DD-PBE0 on HSE06 geometries predicts that an O-site vacancy neighboring a W dopant on a Hf site in baddeleyite-type HfO2 (charge +1, spin 1/2, on the O site with 4 Hf at a mean 2.20 Å, about C1 symmetry, nucleus: W with 6 O at 1.94 to 2.21 Å, part of the defect and with the most spin) (remark: transition-metal guests' couplings missed their lab check; much of the isotropic part may be the PAW potential's error; the PAW potential made test molecules' isotropic parts too large; the orbital term is left out, and may be large; the isotropic part lacks core polarization) has an isotropic hyperfine parameter a for ¹⁸³W of -168 MHz.
DD-PBE0 on HSE06 geometries predicts that Li on Zn's site next to W on In's site in InGaZnO4 (P2/m) (Ga and Zn ordered in rows, charge 0, spin 1, on the In site with 6 O at a mean 2.19 Å, about C1 symmetry, nucleus: W with 6 O at 1.98 to 2.13 Å, part of the defect and with the most spin) (remark: transition-metal guests' couplings missed their lab check; sensitive to the k-mesh; much of the isotropic part may be the PAW potential's error; the PAW potential made test molecules' isotropic parts too large; rough, as it's sensitive to the k-mesh; the orbital term is left out, and may be large; the isotropic part lacks core polarization) has an isotropic hyperfine parameter a for ¹⁸³W of -136 MHz.
PBEsol on HSE06 geometries predicts that a W dopant on a Hf site neighboring a Mg dopant on a Hf site in ordered Hf0.5Zr0.5O2 (Pc) (polar orthorhombic phase, Hf and Zr in alternate (001) planes, charge -1, spin 1/2, about C1 symmetry, nucleus: W with 7 O at 1.92 to 2.27 Å, part of the defect and with the most spin) (remark: transition-metal guests' couplings missed their lab check; much of the isotropic part may be the PAW potential's error; the PAW potential made test molecules' isotropic parts too large; the orbital term is left out, and may be large; the isotropic part lacks core polarization) has an isotropic hyperfine parameter a for ¹⁸³W of -112 MHz.